{"formula": "TlNO2", "sg": "P3121", "case": "+1.2% biaxial strain in the (0001) plane", "xc": "SG4", "me* [mₑ]": 1.10}
{"formula": "B4UW", "sg": "#65", "case": "(001) plane strained biaxially by +1%", "xc": "PBEsol", "mean atomic volume [Å3/atom]": 10.3}
{"formula": "Cd2ClFeO3", "sg": "#129", "xc": "SCAN", "total magnetic moment per atom [μB per atom]": 0.68}
{"formula": "BaIrO6Pt", "sg": "#149", "xc": "optB88-vdW", "electronic density of states near the Fermi level (within about 0.2 eV) [states/eV per atom]": 0.488, "spin polarization near the Fermi level [%]": -5.14, "highest spin moment of any atom [μB]": 1.095}